DFT results

Formula & Symmetry & Case & Theory & Remark & Result \\
\hline
Ca8AsP3I4 & R-3m & point defect H_i & hybrid DFT (HSE06) & - & transition level (-/+) above Ev 1.47 eV; transition level (-/+) below Ec 0.80 eV \\
Ba2SrBN3 (100) surface & P4/mmm & top layer half a layer of Ba2N, then SrBN2 & DFT (r2SCAN) & The ionisation energy lies outside the usual range, so it may be wrong & vertical relaxation of surface barium (negative towards the centre of the slab) -0.14 Å; vertical relaxation of surface nitrogen (negative towards the centre of the slab) -0.62 Å \\
Ba2NF (10-14) surface & R-3m & top layer Ba, then NF, from the bulk band edges & hybrid DFT (HSE06) & - & ionization potential 2.45 eV \\
CaZnSi2O6 clinopyroxene & - & point defect Li_Ca & r2SCAN with HSE06 band edges & further charges may be stable & PL FWHM (300 K, electron capture, initial charge 0) 0.80 eV \\